First-principles data

Within r2SCAN meta-GGA, Ti10Hg7N6 (space group P2/m, no. 10) is found to have a magnetic moment of 0.00 μ_B/atom.